Computed values

With HISS, we obtain for a Si dangling bond (backed by three Si, a centre of the Pb family) near the interface of SiO2/Si0.75Ge0.25(110) strained to Si (0.7 Å into the Si0.75Ge0.25 from interface 2, total charge -1, reaction: Si-H + H in a bond of the channel → bare Si + H2) (remark: one path at one site in one model; the bonds that change differ from those named; a higher saddle may be missing; a lower spin state wasn't relaxed; the same calculation in HSE06 missed its lab check) an energy of the transition state relative to the neutral dangling bond alone, H2 in the gas and an electron at the conduction edge of Si0.75Ge0.25 of 1.76 eV.